First-principles data

LDA predicts that Na5F3Cl2 [R-3m, No. 166] (at 3 GPa) has a calculated minimum direct band gap of 3.839 eV.

PBEsol predicts that GaTi6As [P-6m2, No. 187] (+2% biaxial strain in the (0001) plane, other dimensions held) has a near-Fermi-level density of states (DOS, window half-width ≈ 0.2 eV) of 0.925 states/eV per atom and an average in-plane stress (tensile positive) of 5.767 GPa.

PBE predicts that GaScN2 [P4/mmm, No. 123] (+1.6% uniaxial strain along [110]) has a cell length a of 3.135 angstrom, a lattice parameter c of 4.422 angstrom, a crystallographic density Dx of 5.453 g/cm3, an average nearest-neighbour interatomic distance of 2.195 angstrom, a shortest bond length from Sc to its first coordination sphere of 2.195 angstrom and a distance from Sc to its farthest first-shell neighbor of 2.238 angstrom.

PBEsol predicts that MnY2BaO5 [Immm, No. 71] has a cell length a of 3.755 angstrom, a unit-cell parameter b of 5.738 angstrom, a lattice parameter c of 11.42 angstrom, a crystallographic density Dx of 6.075 g/cm3, an average nearest-neighbour interatomic distance of 2.206 angstrom and a shortest bond length from Y to its first coordination sphere of 2.219 angstrom.

PBEsol gives PbBaH6 [R-3m, No. 166] a calculated energy gap of 0.00 eV.

PBE+U predicts that MnCsSe2O8 [C2, No. 5] has a calculated band gap on the k-point mesh, which may exceed the true gap (0 if below 0.1 eV) of 1.09 eV.

MACE-MPA-0 (machine-learned potential) gives Ga4In4P3As5 [P3m1, No. 156] an incompressibility of 59 GPa.

PBEsol gives a 2D slab of PtTe2 (+2% biaxial strain in its plane) a valence band maximum below the vacuum level of 4.92 eV.